Computed values

Cd₃AgZn₄ intermetallic (Im-3m) / vdW-DF2 / calculated energy gap 0.0 eV
In₅GaSe₄S₂ (Cm), free-standing 2D crystal, layer count 2 / r2SCAN+D3(BJ) / calculated energy gap 1.5 eV